DFT results

magnesium orthogermanate (space group P-3m1, No. 164), +1% biaxial strain parallel to (0001), zero out-of-plane strain / PBE / energy relative to the unstrained cell: 1.310 meV/atom / mean in-plane stress, positive in tension: 2.201 GPa
GeSi4 (space group C2/m), +2% uniaxial strain along [010] / Tersoff (force field) / energy relative to the unstrained cell: 3.636 meV/atom / uniaxial stress, positive in tension: 2.851 GPa
Hg2Cu10Sb4S13 (space group I-42m, No. 121), biaxially strained by +1% in the (001) plane / SevenNet-l3i5+D3(BJ) (machine-learned potential) / energy relative to the unstrained cell: 0.702 meV/atom / mean in-plane stress, positive in tension: 0.581 GPa
MgBaNa2PNO8 (space group P3, No. 143), +3.6% uniaxial deformation along [11-20] / PBE / energy relative to the unstrained cell: 4.714 meV/atom / uniaxial stress, positive in tension: 3.568 GPa
Pb3GeSSe2Te, 2D sheet, ε_xx = +1.5%, other strain components zero, x ∥ shortest lattice vector / PET-MAD-S 1.6 (machine-learned potential) / energy relative to the unstrained cell: 1.072 meV/atom / uniaxial stress, positive in tension: 0.508 N/m
marcasite-type RuSb2 (space group Pnnm), +1% biaxial strain in the (001) plane / r2SCAN / energy relative to the unstrained cell: 4.192 meV/atom / mean in-plane stress, positive in tension: 3.140 GPa
SnMg2Li (space group Cm, No. 8), +4.5% shear deformation between [100] and [010] / PET-MAD-S 1.6 (machine-learned potential) (remark: doubtful: it relaxed to a cell whose proportions differ from the given one's by over 8%) / energy relative to the unstrained cell: 1.712 meV/atom / shear stress: 0.566 GPa
Pt3PbCaO8 (space group R3m, No. 160), -1.5% uniaxial deformation along [11-20] / PET-OMat-S (machine-learned potential) / energy relative to the unstrained cell: 1.282 meV/atom / uniaxial stress, positive in tension: -1.957 GPa